| Crystal | Case | Theory | Remark | Binding energy (positive if bound) relative to interstitial H 6.8 Å into the 4H-SiC, Fermi level at the VBM of 4H-SiC [eV] |
|---|---|---|---|---|
| P_C–H complex near the SiO₂/4H-SiC(11-20) interface | distance 2.1 Å from interface 1 into 4H-SiC | HSE06 | one site in one model; includes a wider rearrangement of the stack; not checked against measurements | 1.49 |